{"formula": "amorphous InGaZnO4 (cooled at 3 K/ps)", "case": "Zn atom (with a share of the trapped electrons; neighbours O at 2.01, 2.02 and 2.04 Å; nearest metal In at 2.65 Å; 1.52 Å from the defect) at an O vacancy (charge 0; the missing O was bonded to 2 In, 1 Ga and 1 Zn; nearest metals Zn at 1.5 Å, In at 1.9 Å, Ga at 2.1 Å, In at 3.0 Å and Ga at 3.6 Å)", "xc": "r²SCAN ΔSCF", "remark": "not checked against measurements; a learned potential made the glass; includes a lasting rearrangement of the glass", "core-electron binding energy shift ΔCEBE of Zn 2p from the Zn mean in the defect-free film [eV]": -0.02}
{"formula": "bare TiN(100) versus amorphous SiO2 with 4.1 OH per nm²", "case": "initial uptake of tetrakis(dimethylamido)molybdenum after the inhibitor acetic acid (100 Pa; a full layer wherever it stays), precursor at 10 Pa", "xc": "transition-state theory on r²SCAN+rVV10 (no better than guessing on published processes)", "remark": "this method missed its lab check on sticking probabilities; first steps on ideal surfaces, not a film's selectivity; one patch of a glass that a learned potential made; the limits are for a further step that takes 1 s or no time; the slab has a lower form; this approach missed its lab check on selectivity; uptake on SiO2 is rough; uptake on TiN(100) may be too low", "lower-bound log₁₀ uptake-rate ratio, TiN(100)/SiO2, at 150 °C": -35.6, "lower-bound log₁₀ uptake-rate ratio, TiN(100)/SiO2, at 250 °C": -29.1, "upper bound on log10(r_TiN(100)/r_SiO2) at 150 °C": -31.4, "upper bound on log10(r_TiN(100)/r_SiO2) at 250 °C": -25.8}
{"formula": "monoclinic (P21/c) ZrO2 with Ba on 3.12% of the cation sites and compensating vacancies on 1.56% of the O sites", "case": "clamped to the polar phase's (001) plane at -1% biaxial strain, in its own lowest orientation, one quasi-random Zr31BaO63 cell", "xc": "r²SCAN", "remark": "not checked against measurements", "relative energy with respect to the ferroelectric Pca2_1 film [meV per formula unit]": -27.2}
{"formula": "amorphous multicomponent oxide with In, Ga and Zn cations in a mole ratio of 2:1:2", "case": "O atom (bonded to 2 In and 2 Zn; 3.69 Å from the defect) at an O vacancy (charge +2; the missing O was bonded to 1 In and 2 Ga; nearest metals Ga at 2.6 Å, In at 2.7 Å, Ga at 2.8 Å, Zn at 3.3 Å and Ga at 3.3 Å)", "xc": "HSE06 on r²SCAN geometries", "remark": "such values missed their lab check; a learned potential made the glass", "¹⁷O NMR quadrupolar coupling parameter C_Q [MHz]": -3.09}
{"formula": "CH3OH adsorbed on Ir(211) precovered with 1.6 hfac per nm²", "case": "1.82 nm² cell, hfac: hexafluoroacetylacetonate", "xc": "rev-vdW-DF2", "shortest O–Ir bond length between adsorbate and surface [angstrom]": 2.18, "maximum C-H bond length within the adsorbate [angstrom]": 1.10, "adsorbate C–O bond length [angstrom]": 1.46, "adsorbate O–H bond length [angstrom]": 0.98}
{"formula": "clean GaN(10-10) surface under −3.0% in-plane strain", "case": "neutral O atom on N's site, 1.24 nm² cell", "xc": "rev-vdW-DF2//r²SCAN+rVV10", "remark": "r2SCAN+rVV10 missed its lab check; the reference has a trapped carrier, so it depends on that one's depth", "surface segregation energy referenced to layer 6, negative if favored [eV]": -1.73, "segregation energy from the sixth to the fourth atomic layer, negative if favourable [eV]": -0.20}
{"formula": "amorphous multicomponent oxide with In, Ga and Zn cations in a mole ratio of 1:3:6", "case": "O atom (bonded to 3 Ga at 1.87 to 1.91 Å), defect-free, quenched sample 3", "xc": "r²SCAN with semicore states", "remark": "such values missed their lab check; a learned potential made the glass", "¹⁷O NMR quadrupolar coupling parameter C_Q [MHz]": 5.65}
{"formula": "Si–O bond cleavage in SiF3-OSi(OH)2F (a cluster model of SiO2) by HF2⁻ in aqueous solution", "case": "3 further explicit waters, etchant at 1 mol/L, associative path", "xc": "LC-ωPBE-D3(BJ)/SMD//B3LYP-D4", "remark": "this method missed its lab check; in ωB97M-V/SMD it lies below a neighboring minimum, so is no barrier from that side", "ΔG‡ for H transfer via TS3 measured from the separated reactants at 25 °C [kJ mol⁻¹]": -44.6}
{"formula": "bare (111) face of platinum", "case": "reaction HfCp2Me2 → C12H15Hf* + H* (by C-H scission; HfCp2Me2 = bis(cyclopentadienyl)dimethylhafnium), 1.07 nm² cell", "xc": "RPBE//r²SCAN+rVV10", "remark": "r2SCAN+rVV10 missed its lab check on barriers; its electronic state is in doubt", "ΔE‡ relative to the separated reactants [eV]": 1.31}
{"formula": "gaseous disilazane", "xc": "ωB97M-V without VV10//ωB97X-D3(BJ)", "permanent dipole moment (PDM) [D]": 0.91, "average static electronic dipole polarizability [Å³]": 9.29}
{"formula": "the reaction CH3CHC* → CH2CHC* + H* on Rh(211)", "xc": "r²SCAN+rVV10//rev-vdW-DF2", "remark": "the same calculation in rev-vdW-DF2 missed its lab check; the slab's lower magnetic state isn't used", "activation energy from the adsorbed reactant [eV]": 0.18}
{"formula": "I on Se's site in free-standing monolayer InSe", "xc": "HSE", "remark": "depends on the cell's size; a lower bound, as the guest's own compounds aren't counted; not checked against measurements", "neutral defect formation energy under In-rich conditions, with μ_I referenced to solid I [eV]": 0.31, "neutral defect formation energy under Se-rich conditions, with μ_I referenced to solid I [eV]": 1.60}
{"formula": "reaction WH(Cp)* → WH* + (Cp)* on W(110)", "xc": "r²SCAN+rVV10//rev-vdW-DF2", "remark": "this method puts whole depositions too far uphill", "ΔrE for separately adsorbed species [eV]": 0.42}
{"formula": "Mn at the Rh/SiO2 coincidence phase boundary, (111) plane of Rh against the O-terminated (0001) plane of α-quartz SiO2", "case": "substituting for Rh 1.0 Å from the interface plane, one solute atom per 0.81 nm², matched at 13:4 surface cells, rotated by 13.9°, SiO2 strained by -1.5% and -1.5%", "xc": "r²SCAN", "remark": "not checked against measurements; an idealized interface, with no sites tried inside the SiO2", "E_seg relative to a substitutional site in bulk Rh (negative if bound) [eV]": -0.89}
{"formula": "2H-WS2", "sg": "P63/mmc", "case": "B on S's site", "xc": "DD-RSH-CAM", "max. stable charge state q [e]": 0.00, "lowest thermodynamically stable charge state [e]": -1}
{"formula": "amorphous form of Ga2O3", "case": "Ga atom (neighbours O at 1.87, 1.93, 1.96, 1.96 and 2.19 Å; nearest metal Ga at 2.96 Å; 4.47 Å from the defect) at an O vacancy holding two H (charge +1; as one H on metal and a hydroxyl; the missing O was bonded to 3 Ga; nearest metals Ga at 1.9 Å, Ga at 1.9 Å, Ga at 2.5 Å, Ga at 3.3 Å and Ga at 3.5 Å)", "xc": "r²SCAN", "remark": "not checked against measurements; a learned potential made the glass; this method's Ga and In couplings were 30 to 70% too small in two measured radicals; the isotropic part lacks core polarization; this form is never the stable one in HSE06", "⁶⁹Ga isotropic HFC constant [MHz]": 94.2, "smallest-magnitude principal value of the ⁶⁹Ga hyperfine tensor [MHz]": 92.7, "⁶⁹Ga hyperfine coupling Ayy (intermediate-magnitude principal value) [MHz]": 93.1, "⁶⁹Ga HFC tensor principal value of greatest magnitude [MHz]": 96.7}
{"formula": "the gas-phase dissociation MnI3⁻ → MnI2⁻ + I", "xc": "ωB97M-V//ωB97X-D3(BJ)", "remark": "not checked against measurements", "energy of dissociation at 0 K [eV]": 3.48}
{"formula": "one Ag atom on free-standing graphene with a single C vacancy whose 3 rim atoms are replaced by N", "xc": "HSE06+rVV10 on r²SCAN+rVV10 geometries", "remark": "the same calculation in r2SCAN+rVV10 missed its lab check", "E_ads at the most favorable site, referenced to the isolated atom, positive for binding [eV]": 2.24, "energy of the transition state for crossing the sheet, with the free atom as zero [eV]": 2.52, "ΔE_min (ref. adatom on pristine sheet) [eV]": -2.06, "relative energy of the pass-through transition state (zero: adatom on pristine sheet) [eV]": 2.69}
{"formula": "bcc Mo(110)/CsCl-type OsAl(110) interface", "case": "listed from the bottom up, matched at 4:2 surface cells, strained by up to 2.6%, close-packed rows parallel", "xc": "GGA-PBEsol", "remark": "the same calculation in r2SCAN missed its lab check; an idealized interface", "interfacial work of adhesion, OsAl overlayer on Mo [J/m²]": 5.95}
{"formula": "LuCuSn", "sg": "P63/mmc", "case": "r2SCAN structure", "xc": "HSE06 + Boltzmann transport with a constant mean free path", "remark": "not checked against measurements", "transverse Lorentz-force magnetoresistance Δρ/ρ (mean over three axes, B × MFP = 100 T nm) [%]": 1.2, "transverse Lorentz-force magnetoresistance Δρ/ρ (mean over three axes, B × MFP = 1000 T nm) [%]": 45, "relative resistivity change from orbital motion in a longitudinal magnetic field, averaged over three axes at Bℓ = 100 T nm [%]": 0.32, "relative resistivity change from orbital motion in a longitudinal magnetic field, averaged over three axes at Bℓ = 1000 T nm [%]": 7.1}
{"formula": "bare Cu(100)", "case": "ordered monolayer of the thiol C12H23F3S (R-SH → RS* + ½ H2, R = 12,12,12-trifluorododecyl), 3.16 molecules per nm², 1 per cell", "xc": "rev-vdW-DF2", "remark": "not checked against measurements; without the metal adatoms that real thiolates bind", "SAM formation energy per molecule vs the unfunctionalized surface and gas-phase precursor (negative if exothermic) [eV]": -2.43, "ΔE_rxn per unit area (vs uncoated surface + gas, negative if exothermic) [eV/nm²]": -7.7}
{"formula": "[VOF5]3- (solvent: water)", "case": "octahedral, doublet", "xc": "ωB97M-V/SMD//B3LYP-D4 with no outer waters", "minimum vanadium–fluorine Wiberg bond index": 0.30, "maximum V–F bond order (Wiberg)": 0.41, "Wiberg bond index (WBI) of the V–oxo bond": 1.79}
{"formula": "GaAs(110) surface carrying 11.8 adsorbed chlorine atoms per nm², with no adsorbates beforehand", "case": "removal of one surface atom as GaCl3(g), 1.35 nm² cell", "xc": "RPBE//r²SCAN+rVV10", "remark": "not checked against measurements; a rebuilt layer, which a real surface needn't reach; an upper bound", "energy required for removal at the least strongly held site found, any ligands being taken from the surface [eV]": -0.66}
{"formula": "loss of one H atom from adsorbed C2H6 to the Al/Ir-terminated IrAl(110) surface, leaving C2H5* and H*", "xc": "RPBE//rev-vdW-DF2", "remark": "not checked against measurements", "ΔrE for separately adsorbed species [eV]": 0.25}